At the PBEsol ΔSCF on r2SCAN geometries level, Al on Ge's site next to a vacancy of O in α-quartz GeO2 (P3121) (charge +1, atom: Al with 4 O at 1.70 to 1.97 Å, part of the defect) (remark: such values missed their lab check, which had only other elements) shows an Al 2p binding energy minus that of aluminum substituting for germanium in charge state -1 of 1.76 eV.

According to HSE06-D3(BJ) on r2SCAN+rVV10 geometries, one Br atom on free-standing graphene with a single C vacancy whose 3 rim atoms are replaced by N (remark: r2SCAN+rVV10 missed the one such barrier measured; bonds of the sheet break open; the atom probably desorbs more easily than it passes; partly strain, at r2SCAN+rVV10's lattice constant) has a through-sheet diffusion barrier measured from the landing position of 6.57 eV and an E_pen from the most stable site of 6.59 eV.

According to PBEsol on HSE06 geometries, a P substitutional on Si next to an interstitial H atom (P_Si–H_i) in 3C-SiC (F-43m) (3C polytype, charge +1, spin 1/2, about C3v symmetry, nucleus: Si with 4 C at 1.86 to 1.92 Å, 2.66 Å from the atom with the most spin, mean of 3 alike) (remark: this charge is never the stable one) has a site spin magnetisation (Voronoi-cell integration) of 0.031 electrons.

At the transition-state theory on RPBE//r2SCAN+rVV10 level, the reaction H* + H* → H2(g) (recombinative desorption) at two bonded surface atoms (Ga-H and As-H) on otherwise clean GaAs(110) at ε∥ = −3.0% (periodic surface cell, 1.27 nm²) (remark: r2SCAN+rVV10 missed its lab check on barriers; a higher saddle may lie on the way) shows a common logarithm of the reaction rate constant over the barrier (s⁻¹) at T = 400 °C of 4.5, a common logarithm of the reaction rate constant over the barrier (s⁻¹) at T = 550 °C of 6.1 and a common logarithm of the reaction rate constant over the barrier (s⁻¹) at T = 700 °C of 7.2.